DFT results

## Bi2OS2(150) surface (#36), top layer BiS, then Bi
r2SCAN results
calculated energy gap at the surface: 1.72 eV

## K2Co(CO3)2·4H2O(10-1) surface (#14), top layer 2 H, then half a layer of O4H4, O and KC
r2SCAN+U+rVV10 results
calculated energy gap at the surface: 3.54 eV

## Li2SrGeS4(101) surface (#121), top layer half a layer of Sr, then S
r2SCAN results
calculated energy gap at the surface: 2.56 eV

## stannite copper iron tin sulfide(001) surface, top layer half a layer of Cu, then 2 S
r2SCAN results
calculated energy gap at the surface: 0.42 eV

## BaGaSbO5(10-2) surface (#15), top layer 2 O, then BaGaSbO
r2SCAN results
calculated energy gap at the surface: 1.97 eV

## BiAuCl6(1-11) surface (#2), top layer Cl, then half a layer of Au and 3 Cl
r2SCAN+rVV10 results
calculated energy gap at the surface: 0.61 eV

## Mg(H2SO4)2(HSO4)2(001) surface (#14), top layer O, then H (out of HO2), 2 O (out of HO2), H (out of HO), O, half a layer of S, O (out of HO), O, H (out of HO2), 2 O (out of HO2) and Mg
r2SCAN+rVV10 results
calculated energy gap at the surface: 5.11 eV

## CdZn2O3(010) surface (#9), top layer CdZnO, then O
r2SCAN results
calculated energy gap at the surface: 0.57 eV

## Mg5CrS6 (C2/m), (131) surface, ending in Mg5CrS6 over Mg5CrS6
r2SCAN results
calculated energy gap at the surface: 0.47 eV

## Bi2InS4Cl(001) surface (#12), top layer half a layer of Cl, then S
r2SCAN+rVV10 results
calculated energy gap at the surface: 1.93 eV

## CaAlSiN3 (CASN) (#4), (001) face, top layer 2 N, then AlSi
r2SCAN results
calculated energy gap at the surface: 3.17 eV

## La3NS3(101) surface (#62), top layer S (out of LaS2), then LaS (out of LaS2) and La
r2SCAN results
calculated energy gap at the surface: 1.66 eV

## orthorhombic Sr2Ge (Pnma), (001) surface, ending in Sr over Ge
r2SCAN results
calculated energy gap at the surface: 0.26 eV

## β-calcium nitride(10-11) surface, top layer Ca, then N, Ca and N
r2SCAN results
calculated energy gap at the surface: 0.87 eV

## zincblende manganese(II) selenide(110) surface (#216), top layer MnSe, then MnSe
r2SCAN results
calculated energy gap at the surface: 1.98 eV

## Ge3SeS2(10-2) surface (#11), top layer Ge, then GeS
r2SCAN+rVV10 results
calculated energy gap at the surface: 0.60 eV

## Cu2SiSe3 (Cmc21), (100) surface, ending in CuSe over SiSe
r2SCAN results
calculated energy gap at the surface: 0.91 eV

## Ca2V2O7 (P-1), (001) surface, ending in O over O and O
r2SCAN results
calculated energy gap at the surface: 2.41 eV

## 4H-ZnS (P63mc), (11-20) surface, ending in ZnS over ZnS
r2SCAN results
calculated energy gap at the surface: 2.74 eV

## NaPb2IO6(100) surface (#14), top layer half a layer of Na, then O
r2SCAN results
calculated energy gap at the surface: 3.42 eV

## La2NCl3(011) surface (#72), top layer La, then Cl
r2SCAN results
calculated energy gap at the surface: 3.77 eV

## zircon-type NbBO4(101) surface, top layer BO, then O
r2SCAN results
calculated energy gap at the surface: 2.89 eV

## Cs2HgI4 (cesium tetraiodomercurate(II)) (#11), (10-1) face, top layer Cs, then I
r2SCAN+rVV10 results
calculated energy gap at the surface: 2.23 eV

## (NH4)2PaF7 (ammonium heptafluoroprotactinate) (#14), (001) face, top layer half a layer of H, then H
r2SCAN+rVV10 results
calculated energy gap at the surface: 4.54 eV